[rev-vdW-DF2] (101) surface of α-cristobalite SiO₂ with 4.9 Q³ silanols/nm², band of the antisymmetric Mo-Cl stretch of Cl bonded to Mo (one mode per cell) at the reacting site before the step O-MoCl4* + N2H4 → O-MoCl3(NHNH2)* + HCl (earlier: MoCl5 binds at O-H and loses Cl as HCl), 1.6 nm² per periodic cell (remark: such values missed their lab check in r2SCAN+rVV10): harmonic wavenumber = 421 cm⁻¹
[rev-vdW-DF2] Si₃N₄ (amorphous, surface NH₂: 4.3 nm⁻², surface NH: 4.3 nm⁻²), band of the symmetric N-H stretch of weakly hydrogen-bonded NH2 bonded to Si (one mode per cell) at the reacting site after the step N-H* + Hf(NMe2)4 → N-Hf(NMe2)3* + HNMe2, 1.2 nm² per periodic cell (remark: such values missed their lab check in r2SCAN+rVV10; one small patch, and a learned potential made the glass; the product may have lower forms): harmonic wavenumber = 3359 cm⁻¹
[PBEsol] clean 2×1-reconstructed Si(001) surface, band of the umbrella of SnH3 bonded to Ge (one mode per cell) at the reacting site after the step SnH4(g) → SnH3* + H* (at neighbouring atoms of two dimers in one row (bare Ge and bare Ge)), 2.4 nm² per periodic cell (remark: the product may have lower forms): harmonic wavenumber = 609 cm⁻¹
[rev-vdW-DF2] Ru(0001) with a (2×2) O adlayer at quarter-monolayer coverage in hcp hollows, band of the symmetric Ti-O stretch of O bonded to three Ru and Ti (mixed with the Ru-O stretch of O bonded to three Ru and Ti; one mode per cell) at the reacting site after the step Ti(NMe2)4 → Ti(NMe2)3* + NMe2*, 1.0 nm² per periodic cell (remark: such values missed their lab check in r2SCAN+rVV10; the product may have lower forms): harmonic wavenumber = 581 cm⁻¹
[PBEsol] hydroxyl-terminated monoclinic HfO₂(1̄11) with 2.3 terminal and 2.3 bridged OH per nm², band of the antisymmetric Hf-O stretch of O bonded to two Hf and Mo (one mode per cell) at the reacting site before the step O-MoF5* + H2O → O-MoF4(OH)* + HF (earlier: MoF6 binds at O-H and loses F as HF), 1.3 nm² per periodic cell (remark: such values missed their lab check in r2SCAN+rVV10; other bonds also changed, which the equation doesn't show): harmonic wavenumber = 602 cm⁻¹
[PBEsol] clean Ir(111) surface, band of the C-H stretch of CH3 bonded to C (the higher in wavenumber of 2 such; one mode per cell) at the reacting site after the step Pt(MeCp)Me3 → Pt(MeCp)Me2* + Me*, 1.0 nm² per periodic cell (remark: such values missed their lab check in r2SCAN+rVV10; other bonds also changed, which the equation doesn't show; the product may have lower forms): harmonic wavenumber = 2978 cm⁻¹